Computed values

Si: the Si(001) surface with 1 P and 2 H added, and 2 Si removed, structure 451755 was studied in r2SCAN, where its E − E_start equals -0.40 eV.